At the HSE06 hybrid DFT level, the Zn_Mg^0 defect (next to 8 Au and 4 Zn) in tetragonal ZnAu4PdMg2 (#123) (32-atom cell) shows a density of states within about 0.4 eV of the Fermi level of 0.252 states/eV per atom. According to BEEF-vdW, a neutral Nb-on-Ti antisite in TiNb4C4 (I4/m) (36-atom cell) has a density of states within about 0.4 eV of the Fermi level of 0.438 states/eV per atom. At the DFT (PBEsol) level, orthorhombic ordered Hf0.5Zr1.5CN (#25) shows a density of states within about 0.4 eV of the Fermi level of 0.235 states/eV per atom. At the r2SCAN meta-GGA level, the V_La^0 defect (next to 4 Ag, 8 La and 1 Sr) in tetragonal AgLa2Sr (#99) (32-atom cell) shows a density of states within about 0.4 eV of the Fermi level of 1.128 states/eV per atom. At the HSE06 hybrid DFT level, the Nb_Ta^0 defect (next to 4 Au, 4 Nb and 6 Ta) in tetragonal AuNb2Ta3 (#123) (24-atom cell) shows a density of states within about 0.4 eV of the Fermi level of 0.788 states/eV per atom. At the DFT (PBEsol) level, the Ni_Pt defect (site 2 of 4) in tetragonal PdPt9Ti2 (#123) (1 in 18) shows a density of states within about 0.4 eV of the Fermi level of 0.774 states/eV per atom. According to rev-vdW-DF2, the V_W^0 defect in rhombohedral ordered W1.5Mo1.5Al (#155) (32-atom cell) has a density of states within about 0.4 eV of the Fermi level of 0.533 states/eV per atom. According to DFT (PBEsol), W substituting for V in TaNb2VN4 (P-6m2) (1 in 4) has a density of states within about 0.4 eV of the Fermi level of 0.125 states/eV per atom. At the optB88-vdW level, a neutral S vacancy in BaCu3S3 (R-3) (28-atom cell) shows a density of states within about 0.4 eV of the Fermi level of 0.458 states/eV per atom. At the HISS level, orthorhombic SnIn5Y2 (#55) shows a density of states within about 0.4 eV of the Fermi level of 0.359 states/eV per atom. According to r2SCAN meta-GGA, Cu substituting for Rh in RhPd6Ni (P4/mmm) (1 in 4) has a density of states within about 0.4 eV of the Fermi level of 1.145 states/eV per atom, a spin polarisation near the Fermi level of -50.14 %, a net spin moment of the cell of 16.67 μB and a largest spin moment on one atom of 1.234 μB. According to OFR2, orthorhombic Ga6Pd2Ni2Ca (#38) has a density of states within about 0.4 eV of the Fermi level of 0.371 states/eV per atom and an energy of mixing from CaPd4Ga6 and CaNi4Ga6 in the P-6m2 structure of -5.893 meV/atom.